Relaxed structures from a DFT study of Cd on Ga's site next to Mn on Ga's site in GaN (P63mc)

They can include metastable forms, forms that only their symmetry keeps from distorting, and reference structures, such as a clean host or a free molecule. Many lattices were held, and may come from another functional. Learned potentials proposed many of the starting structures, and made any amorphous part.

A supercell with the defect (1 Cd, 76 Ga, 1 Mn and 78 N atoms, charge +1, net moment 2 μB), relaxed in HSE06:
156
Lattice="11.1438 -2.7574 5.1846 -1.592 -8.2721 10.3692 6.3679 -5.5148 -10.3692" pbc="T T T"
N 7.96 -6.432 -8.412
Ga 6.365 -7.342 -7.787
N 6.359 -7.353 -5.815
N 9.536 -7.358 -5.824
N 12.689 -7.356 -5.826
N 4.758 -4.603 -5.791
Ga 6.361 -9.19 -5.242
Ga 4.771 -6.429 -5.181
Ga 7.958 -6.439 -5.18
Ga 11.121 -6.435 -5.185
N 6.276 -9.229 -3.218
N 9.527 -9.192 -3.232
N 12.727 -9.191 -3.231
N 15.912 -9.189 -3.227
N 7.947 -6.455 -3.224
N 4.773 -6.431 -3.225
N 11.132 -6.437 -3.23
N 3.176 -3.672 -3.227
N 6.368 -3.677 -3.235
Mn 4.779 -10.085 -2.621
Ga 7.979 -10.144 -2.582
Ga 11.14 -10.113 -2.598
Ga 14.323 -10.107 -2.602
Ga 9.549 -7.354 -2.585
Ga 12.728 -7.353 -2.592
Ga 15.911 -7.354 -2.562
Ga 6.352 -7.316 -2.573
Ga 4.776 -4.577 -2.595
Ga 7.957 -4.594 -2.6
N 4.779 -9.888 -0.896
N 6.552 -12.961 -0.707
N 7.967 -10.117 -0.644
N 11.148 -10.109 -0.642
N 14.328 -10.114 -0.632
N 9.554 -7.354 -0.635
N 12.734 -7.353 -0.636
N 3.171 -7.325 -0.638
N 6.382 -7.327 -0.639
N 4.784 -4.601 -0.641
N 7.967 -4.588 -0.646
N 11.148 -4.599 -0.646
N 3.205 -1.869 -0.637
Ga 14.347 -11.95 -0.055
Cd 4.779 -11.972 0.017
Ga 8.003 -11.972 0.006
Ga 11.169 -11.944 0
Ga 9.566 -9.188 0.002
Ga 12.735 -9.187 -0.006
Ga 6.428 -9.147 -0.014
Ga 4.78 -6.423 0.008
Ga 7.98 -6.414 0.003
Ga 11.147 -6.433 0.001
Ga 14.322 -6.43 0.006
Ga 3.193 -3.688 0.001
Ga 6.373 -3.675 -0.003
Ga 1.618 -0.938 -0.002
N 9.549 -14.704 1.949
N 3.2 -9.196 1.921
N 6.359 -9.197 1.923
N 9.563 -3.673 1.933
N 7.975 -11.952 1.958
N 14.424 -11.986 1.968
N 11.177 -11.946 1.956
N 9.554 -9.195 1.954
N 12.744 -9.206 1.952
N 1.591 -6.434 1.959
N 4.779 -6.435 1.952
N 7.964 -6.434 1.951
N 11.145 -6.435 1.955
N 3.187 -3.68 1.956
N 6.371 -3.678 1.951
N 4.779 -11.94 2.164
Ga 6.379 -12.871 2.626
Ga 9.561 -12.871 2.594
Ga 12.722 -12.902 2.606
Ga 4.778 -10.105 2.634
Ga 7.958 -10.118 2.588
Ga 11.145 -10.11 2.597
Ga 14.338 -10.071 2.611
Ga 3.188 -7.354 2.583
Ga 6.37 -7.353 2.587
Ga 9.553 -7.354 2.594
Ga 12.734 -7.35 2.595
Ga 1.594 -4.591 2.584
Ga 4.778 -4.595 2.594
Ga 7.96 -4.596 2.595
Ga 11.144 -4.593 2.594
Ga 3.181 -1.838 2.589
Ga 6.351 -1.844 2.594
N 14.149 -15.718 4.479
N 9.553 -12.867 4.547
N 12.734 -12.874 4.542
N 1.597 -10.108 4.537
N 7.953 -10.11 4.542
N 11.142 -10.112 4.548
N 3.183 -7.356 4.533
N 6.363 -7.366 4.538
N 9.552 -7.357 4.548
N 12.733 -7.349 4.546
N 1.584 -4.591 4.55
N 4.766 -4.602 4.547
N 7.936 -4.627 4.544
N 11.143 -4.589 4.546
N 6.382 -12.878 4.582
N 4.774 -10.089 4.581
Ga 12.695 -14.731 5.19
Ga 4.775 -11.948 5.169
Ga 7.963 -11.947 5.192
Ga 11.134 -11.947 5.187
Ga 14.273 -11.903 5.17
Ga 3.179 -9.186 5.197
Ga 6.369 -9.191 5.199
Ga 9.546 -9.194 5.178
Ga 12.716 -9.173 5.191
Ga 1.602 -6.434 5.166
Ga 4.776 -6.439 5.177
Ga 7.95 -6.447 5.177
Ga 11.142 -6.425 5.178
Ga 3.183 -3.675 5.178
Ga 6.36 -3.68 5.178
Ga 9.524 -3.696 5.18
N 12.728 -14.71 7.141
N 7.962 -11.949 7.147
N 11.149 -11.95 7.139
N 3.177 -9.189 7.146
N 9.552 -9.196 7.135
N 1.611 -6.428 7.112
N 4.781 -6.434 7.133
N 7.959 -6.434 7.136
N 11.147 -6.429 7.137
N 6.372 -9.191 7.153
Ga 9.554 -7.353 7.741
Ga 9.554 -12.873 7.774
Ga 12.742 -12.876 7.768
Ga 1.588 -10.109 7.785
Ga 4.774 -10.114 7.772
Ga 7.963 -10.111 7.779
Ga 11.142 -10.113 7.774
Ga 0.068 -7.374 7.783
Ga 3.201 -7.357 7.783
Ga 6.371 -7.351 7.772
N 4.782 -10.114 9.724
N 7.972 -10.102 9.746
N 11.139 -10.104 9.742
N 3.237 -7.353 9.732
N 9.558 -7.353 9.705
N 6.39 -7.348 9.736
Ga 9.556 -9.175 10.338
Ga 7.969 -11.952 10.356
Ga 11.145 -11.956 10.354
Ga 3.19 -9.195 10.363
Ga 6.362 -9.192 10.354
N 11.134 -11.944 12.3
N 6.352 -9.186 12.299
N 9.554 -9.074 12.375
Ga 7.895 -10.132 12.968
